r2SCAN run on zinc-blende aluminum phosphide finished: highest phonon frequency ν_max = 15.0 THz, directionally averaged slow transverse sound velocity = 4.45 km/s, direction-averaged vFT = 5.18 km/s, angle-averaged longitudinal acoustic (LA) velocity = 8.34 km/s